Formula & Case & Theory & Remark & Activation energy E$_a$ (reference: reactants adsorbed separately) [eV] \\
\hline
reaction Mo(PhEt)2* + O* → Mo(PhEt)* + cyclo[C(CH2CH3)(O)CHCHCHCHCH]* on Mo(110) & PhEt: ethylbenzene & RPBE//rev-vdW-DF2 & the path may rise further; only an estimate, as no saddle converged & 1.37 \\